First-principles data

formula	symmetry	system	functional	remark	result
SrSc2F8	C2/m	interstitial H	DD-RSH-CAM	-	(+/−) CTL above the VBM 8.98 eV; (+/−) CTL below the CBM 2.97 eV
beta-Si3N4	-	aluminum substituting for silicon adjacent to hafnium substituting for silicon	PBE0	-	(0/−) CTL above the VBM 1.08 eV
LiGaSi2O6 clinopyroxene	C2/c	missing oxygen atom, Wyckoff position 8f (0.13, 0.26, 0.67)	HSE	further charges may be stable; The perfect crystal gains by a distortion that a defect or a carrier set off in another calculation, so it is probably unstable at 0 K, and these numbers are for the undistorted form	(2+/0) CTL above the VBM 3.72 eV; (2+/0) CTL below the CBM 2.79 eV
GaPoBr	P21/c	tin substituting for gallium	HSE	-	(+/0) CTL above the VBM 1.28 eV; (+/0) CTL below the CBM 0.91 eV; (0/−) CTL above the VBM 1.51 eV; (0/−) CTL below the CBM 0.69 eV
Cd4BeS5	I-4	nitrogen substituting for sulfur, at (x, y, z) = (0.08, 0.82, 0.79), Wyckoff 8g	r²SCAN with HSE06 band edges	further charges may be stable	(2+/+) CTL above the VBM 0.42 eV; (2+/+) CTL below the CBM 2.17 eV; (+/−) CTL above the VBM 0.68 eV; (+/−) CTL below the CBM 1.92 eV
In4As3P	Pmm2	C on As's site, site 2g at 0 0.25 0.75	HSE	-	(0/−) CTL above the VBM 0.02 eV; (0/−) CTL below the CBM 0.62 eV
HfSiO4	I41/amd	aluminum substituting for silicon adjacent to nitrogen substituting for oxygen	PBE0	the host may rearrange around Al_Si–N_O(+2)	(3+/2+) CTL above the VBM 2.41 eV; (2+/−) CTL above the VBM 2.61 eV
AgAl3As2Se2	P-4m2	silicon substituting for aluminum, Wyck. 1d, x/a = 0, y/b = 0, z/c = 0.5	DD-RSH-CAM	further charges may be stable	(+/−) CTL above the VBM 2.23 eV; (+/−) CTL below the CBM 0.21 eV
tetragonal SrSnO3	I4/mcm	lanthanum substituting for strontium	HSE	-	(+/0) CTL above the VBM 3.47 eV; (+/0) CTL below the CBM 0.01 eV
GaAlN2	P3m1	magnesium substituting for gallium	DD-RSH-CAM	further charges may be stable	(0/−) CTL above the VBM 0.98 eV; (0/−) CTL below the CBM 3.89 eV
MgCd2ZnTe4	I-4	Li on Mg's site	HSE	further charges may be stable	(+/−) CTL above the VBM 0.14 eV; (+/−) CTL below the CBM 2.01 eV
pyrite-type SnO2	-	gallium substituting for tin	HSE	-	(2+/+) CTL above the VBM 0.61 eV; (2+/+) CTL below the CBM 1.96 eV; (+/−) CTL above the VBM 1.06 eV; (+/−) CTL below the CBM 1.50 eV
Cu2ZrTe3	C2/m	antimony substituting for tellurium, Wyckoff 4i, at 0.25 0 0.22 in direct coordinates	HSE	-	(0/−) CTL above the VBM 0.02 eV; (0/−) CTL below the CBM 0.28 eV
monoclinic ZrO2	P21/c	lanthanum substituting for zirconium adjacent to magnesium substituting for zirconium	PBE0	the host may rearrange around La_Zr–Mg_Zr(-1)	(−/3−) CTL above the VBM 2.23 eV
YAg2GaS4	P1	hydrogen in an interstitial position	r²SCAN with HSE06 band edges	-	(+/−) CTL above the VBM 1.27 eV; (+/−) CTL below the CBM 0.48 eV
AgCdAlTe3	Cm	missing silver atom	DD-RSH-CAM	-	(0/−) CTL above the VBM 0.11 eV; (0/−) CTL below the CBM 1.54 eV